Calculated properties

Calculations on YSi [Cmcm] (0.2 at.% excess Y) with r2SCAN + dilute-defect thermodynamics (remark: this method missed its lab check on diffusion in compounds; a lower path may exist) yield an Ea = E_f + Em for diffusion along [001] mediated by Si antisite-vacancy pairs at 300 °C, effective value of 11.37 eV, an effective diffusion activation energy parallel to c at 300 °C, divacancy mechanism, including formation and migration terms of 4.91 eV and an effective diffusion activation energy, interstitial Si, c direction, 300 °C, including formation and migration contributions of 5.74 eV.

With RPBE + dilute-defect thermodynamics, we obtain for Zr₂Si [#140] (0.2 atomic percent excess silicon) (remark: the same calculation in r2SCAN missed its lab check on diffusion in compounds; a lower path may exist) an Ea = E_f + Em for diffusion along [001] mediated by Si antisite-vacancy pairs at 300 °C, effective value of 3.61 eV.

Calculations on LuSi [Cmcm] (0.2 at.% excess Lu) with RPBE + dilute-defect thermodynamics (remark: the same calculation in r2SCAN missed its lab check on diffusion in compounds; a lower path may exist) yield an Ea = E_f + Em for diffusion along [001] mediated by Si antisite-vacancy pairs at 300 °C, effective value of 10.50 eV.

With RPBE + dilute-defect thermodynamics, we obtain for HfSi [#62] (0.2 atomic percent excess silicon) (remark: the same calculation in r2SCAN missed its lab check on diffusion in compounds; a lower path may exist) an effective activation energy for diffusion along b via the Si antisite-vacancy pair at 300 °C (formation + migration) of 3.02 eV and an apparent activation energy for b-axis diffusion at 300 °C, Hf interstitial mechanism, formation plus migration of 10.68 eV.